a free-standing (-101) film of 8 cation layers cut from monoclinic (P21/c) Hf0.5Zr0.5O2 (Hf and Zr in alternate planes, with 1 H2O taken up on each face per 35 Å² cell) was studied in r2SCAN+rVV10 (remark: not checked against measurements), where its ΔE vs. bulk m-phase (P21/c) and free H2O at 0 K equals 247.9 meV per cation. a free-standing (-111) slab of monoclinic (P21/c) ZrO2 with 5 cation layers (with 5 H2O taken up on each face per 44 Å² cell) was studied in r2SCAN on r2SCAN+rVV10 geometries (remark: not checked against measurements), where its ΔE vs. bulk m-phase (P21/c) and free H2O at 0 K equals -189.6 meV per cation.